RuIrPbO6 (space group P312), at 8 GPa by r2SCAN -> density of states within about 0.2 eV of the Fermi level 0.297 states/eV per atom, spin polarisation near the Fermi level 79.51 %, largest spin moment on one atom 1.261 μB
Mg₂CoZnCu₂ (space group C2/m) by r2SCAN -> volume 14.0 Å³/atom